CrFeO2Br2 (#25) / r2SCAN+U+rVV10 / average net Bader charge per Fe atom: 1.77 e / average net Bader charge per Cr atom: 1.75 e / average net Bader charge per O atom: -1.25 e / average net Bader charge per Br atom: -0.51 e
GaAu4Sr2Si3 (#115) / r2SCAN meta-GGA / average net Bader charge per Sr atom: 1.42 e / average net Bader charge per Au atom: -1.06 e / average net Bader charge per Ga atom: 0.41 e / average net Bader charge per Si atom: 0.33 e
AlMo6W5 (#71) / r2SCAN meta-GGA / average net Bader charge per W atom: -0.10 e / average net Bader charge per Mo atom: -0.10 e / average net Bader charge per Al atom: 1.08 e
LaCo9Ga4 (I4/mcm) / r2SCAN meta-GGA / average net Bader charge per La atom: 1.58 e / average net Bader charge per Co atom: -0.18 e / average net Bader charge per Ga atom: 0.02 e
AgGa3(BO3)4 (R32) / r2SCAN meta-GGA / average net Bader charge per Ag atom: 1.12 e / average net Bader charge per Ga atom: 2.09 e / average net Bader charge per B atom: 2.43 e / average net Bader charge per O atom: -1.43 e
AlAgSc3 (#63) / r2SCAN meta-GGA / average net Bader charge per Sc atom: 1.18 e / average net Bader charge per Ag atom: -1.64 e / average net Bader charge per Al atom: -1.62 e
Al3Pt4PdY2 (#115) / r2SCAN meta-GGA / average net Bader charge per Y atom: 1.84 e / average net Bader charge per Pd atom: -0.66 e / average net Bader charge per Pt atom: -2.13 e / average net Bader charge per Al atom: 1.84 e
SnCu2TlF8 (#2) / r2SCAN+U / average net Bader charge per Tl atom: 0.89 e / average net Bader charge per Cu atom: 1.13 e / average net Bader charge per Sn atom: 2.83 e / average net Bader charge per F atom: -0.75 e